Calculated properties

| formula | space group | system | functional | remark | specific surface energy [J m-2] |
|---|---|---|---|---|---|
| Ba3SrCa2Mo2O12 | P-4m2 | (100) surface | DFT (r2SCAN) | - | 1.05 |
| Cs6Pb5InBr18 | P21 | (010) surface | r²SCAN+rVV10 | - | 0.23 |
| Sc2ON | P4/mmm | (110) surface | DFT (r2SCAN) | - | 1.30 |
| PtIn | C2/m | (010) surface | DFT (r2SCAN) | - | 1.14 |
| FeCo7Cu2Te2 | P3m1 | (0001) surface | DFT (r2SCAN) | - | 0.06 |
| Li2MgSnSe4 | I-4 | (213) surface | r²SCAN+rVV10 | - | 0.64 |
| Ru4Pt2Ga7 | I4/mmm | (001) surface | DFT (r2SCAN) | - | 1.18 |
| Na3VO4 | Pmn21 | (230) surface | DFT (r2SCAN) | - | 0.43 |
| KSrCaNF2 | P3m1 | (11-20) surface | DFT (r2SCAN) | - | 0.84 |
| Nb4O5 | Cmmm | (010) surface | DFT (r2SCAN) | - | 0.69 |
| Ba2BiAlS5 | Pnma | (010) surface | r²SCAN+rVV10 | - | 0.55 |
| MoP2S | P-1 | (103) surface | DFT (r2SCAN) | - | 0.55 |
| AgMg6AlSn8(BO3)16 | R-3 | (10-14) surface | DFT (r2SCAN) | - | 0.98 |
| YS | P4mm | (001) surface | r²SCAN+rVV10 | - | 0.83 |
| BaLaPd4Si4 | P4/mmm | (113) surface | DFT (r2SCAN) | perhaps lowered by a distortion | 0.99 |
| LaNiIr | Imma | (001) surface, without spin polarization | DFT (r2SCAN) | - | 1.41 |